DFT results

Q: What does LDA give for L11 PtCo in R-3m?
A: The net magnetic moment is 1.04 μB per atom.
In the lab, PtCo (L1_0, P4/mmm) shows a saturation moment per atom of 0.95 μB (sample only partially ordered, neutron diffraction).

Q: What does r²SCAN give for Fe2Ni in P-3m1?
A: The net magnetic moment is 2.11 μB per atom.

Q: What does PBE+U give for LiLuCr3O8 in P3m1?
A: The net magnetic moment is 0.46 μB per atom.

Task: estimate the r²SCAN result for SrCo2HfO6 in R-3c.
Answer: net magnetic moment 0.00 μB per atom